Formula & System & Method & Remark & log10(k_max / s⁻¹) at 300 °C in 100 Pa N₂, with k_max an upper bound on the rate constant \\
\hline
gas-phase reaction CH2CHCHCHCCH → CH2CHCHCCCH + H & - & a collision-limit estimate on ωB97M(2)//PBE0-D3(BJ) with Lindemann falloff & not checked against measurements & -22.1 \\
gas-phase reaction iPr-dad → CH3CH(CH3)NCHCHN + CH3CHCH3 & iPr-dad: 1,4-diisopropyl-1,4-diazabutadiene & a collision-limit estimate on r²SCAN-D4//PBE0-D3(BJ) with Lindemann falloff & not checked against measurements & -4.8 \\
the gas-phase reaction NiCp2 → NiCp + Cp & - & a collision-limit estimate on ωB97M-V//PBE0-D3(BJ) with Lindemann falloff & not checked against measurements; unsure, as CCSD(T) disagrees & -10.0 \\
the gas-phase reaction MoH2(EtCp)2 → MoH(EtCp)2 + H & - & a collision-limit estimate on r²SCAN-D4//PBE0-D3(BJ) with Lindemann falloff & not checked against measurements & -8.4 \\
gas-phase reaction WO2F → WOF + O & - & a collision-limit estimate on ωB97M-V//PBE0-D3(BJ) with Lindemann falloff & not checked against measurements & -46.8 \\
the gas-phase reaction CH3CH(CH3)CH3 → CH3C(CH3)CH3 + H & - & a collision-limit estimate on r²SCAN-D4//PBE0-D3(BJ) with Lindemann falloff & not checked against measurements & -16.5 \\
gas-phase reaction (CH3)3CNH2 → CH3C(CH3)NH2 + CH3 & - & a collision-limit estimate on ωB97M(2)//PBE0-D3(BJ) with Lindemann falloff & not checked against measurements & -12.3 \\
gas-phase reaction Hdmpd → CH3C(CH3)CHCCH2 + CH3 & Hdmpd: 2,4-dimethyl-1,3-pentadiene, dmpd: 2,4-dimethylpentadienyl & a collision-limit estimate on PBE0-D3(BJ) with Lindemann falloff & not checked against measurements & -12.4 \\
gas-phase reaction Al(dmap)Cl2 → AlCl2 + dmap & dmap: 1-dimethylamino-2-propoxide & a collision-limit estimate on ωB97M-V//PBE0-D3(BJ) with Lindemann falloff & not checked against measurements & -34.4 \\
the gas-phase reaction CH3N(CH3)CH2CH2NCH2 → CH3N(CH3)CH2CH2 + CH2N & - & a collision-limit estimate on PBE0-D3(BJ) with Lindemann falloff & not checked against measurements & -6.8 \\
gas-phase reaction Al(acac)(CH3)2 → Al(acac)(CH3) + CH3 & acac: acetylacetonate & a collision-limit estimate on ωB97M(2)//PBE0-D3(BJ) with Lindemann falloff & not checked against measurements & -12.3 \\
gas-phase reaction SiH3Br → SiH3 + Br & - & a collision-limit estimate on PBE0-D3(BJ) with Lindemann falloff & not checked against measurements & -20.2 \\
gas-phase reaction cyclo[CH(CH2CH3)CH2CH2CH2CH2] → cyclo[CH2CH2CH2CH2CH] + C2H5 & - & a collision-limit estimate on PBE0-D3(BJ) with Lindemann falloff & not checked against measurements & -10.4 \\
gas-phase reaction Al(N(CH3)2)F2 → AlF2 + N(CH3)2 & - & a collision-limit estimate on ωB97M-V//PBE0-D3(BJ) with Lindemann falloff & not checked against measurements & -16.4 \\
gas-phase reaction ZrCpCl3 → ZrCpCl2 + Cl & - & a collision-limit estimate on PBE0-D3(BJ) with Lindemann falloff & not checked against measurements & -25.0 \\
the gas-phase reaction Al(CH3CH(CH2)CH3)2(CH3O) → Al(CH3CH(CH2)CH3)2 + CH3O & - & a collision-limit estimate on PBE0-D3(BJ) with Lindemann falloff & not checked against measurements & -22.8 \\
gas-phase reaction H2O → OH + H & - & a collision-limit estimate on CCSD(T)//PBE0-D3(BJ) with Lindemann falloff & not checked against measurements & -36.3 \\
gas-phase reaction Hf(CH3O)(MeCp)2(CH3) → Hf(CH3O)(MeCp)2 + CH3 & - & a collision-limit estimate on PBE0-D3(BJ) with Lindemann falloff & not checked against measurements & -5.3 \\
gas-phase reaction Al(CH3CH(CH2)CH3)2Cp → Al(CH3CH(CH2)CH3)(CH3CHCH2)Cp + CH3 & - & a collision-limit estimate on r²SCAN-D4//PBE0-D3(BJ) with Lindemann falloff & not checked against measurements & -7.6 \\
the gas-phase reaction AlH2(iPr-amd) → AlH(iPr-amd) + H & iPr-amd: N,N'-diisopropylacetamidinate & a collision-limit estimate on ωB97M(2)//PBE0-D3(BJ) with Lindemann falloff & not checked against measurements & -16.9 \\
the gas-phase reaction RuH2(PF3)4 → RuH(PF3)4 + H & - & a collision-limit estimate on PBE0-D3(BJ) with Lindemann falloff & not checked against measurements & -10.9 \\
gas-phase reaction CH3CHCHCCH → CH3CHCCCH + H & - & a collision-limit estimate on ωB97M-V//PBE0-D3(BJ) with Lindemann falloff & not checked against measurements & -21.3 \\
the gas-phase reaction TaI3 → TaI2 + I & - & a collision-limit estimate on PBE0-D3(BJ) with Lindemann falloff & not checked against measurements; a ground state's spin is unsure & -15.3 \\
gas-phase reaction Ir(acac)(cod) → Ir(cyclo[CH2CH2CHCHCH2CHCHCH])(acac) + H & acac: acetylacetonate, cod: 1,5-cyclooctadiene & a collision-limit estimate on r²SCAN-D4//PBE0-D3(BJ) with Lindemann falloff & not checked against measurements & -15.1 \\
the gas-phase reaction SiCl3OCH(CH3)2 → SiCl3OCHCH3 + CH3 & - & a collision-limit estimate on PBE0-D3(BJ) with Lindemann falloff & not checked against measurements & -12.9 \\
gas-phase reaction CH3C(O)CHCO → OCCHCO + CH3 & - & a collision-limit estimate on ωB97M-V//PBE0-D3(BJ) with Lindemann falloff & not checked against measurements & -13.6 \\
gas-phase reaction AlH(CH3)2 → Al(CH3)2 + H & - & a collision-limit estimate on CCSD(T)//PBE0-D3(BJ) with Lindemann falloff & not checked against measurements & -16.3 \\
the gas-phase reaction Ir(MeCp)(chd) → Ir(cyclo[CH2CHCHCHCHCH])(MeCp) + H & chd: 1,3-cyclohexadiene & a collision-limit estimate on CCSD(T)//PBE0-D3(BJ) with Lindemann falloff & not checked against measurements & -17.2 \\
gas-phase reaction WOF → WO + F & - & a collision-limit estimate on ωB97M-V//PBE0-D3(BJ) with Lindemann falloff & not checked against measurements; spin-orbit coupling is treated only roughly; a ground state's spin is unsure & -41.2 \\
gas-phase reaction BHI2 → BHI + I & - & a collision-limit estimate on ωB97M-V//PBE0-D3(BJ) with Lindemann falloff & not checked against measurements & -18.4 \\
the gas-phase reaction MeCpH → MeCp + H & MeCpH: 1-methylcyclopentadiene & a collision-limit estimate on ωB97M-V//PBE0-D3(BJ) with Lindemann falloff & not checked against measurements & -13.4 \\
gas-phase reaction SiI3OH → SiI2OH + I & - & a collision-limit estimate on CCSD(T)//PBE0-D3(BJ) with Lindemann falloff & not checked against measurements & -9.6 \\